crystal, space group, system, method, remark, result
Sr₂CaSe₃, Cmcm, shear strain of +3.38% between the [001] and [010] directions, r2SCAN, doubtful, mean electron mass 0.55 electron masses
SiSe, F4̄3m, -, LDA, -, density of states within about 0.2 eV of the Fermi level 0.433 states/eV per atom; mean Fermi velocity 6.375 10⁵ m/s; energy relative to the Cmc21 structure 680.4 meV/atom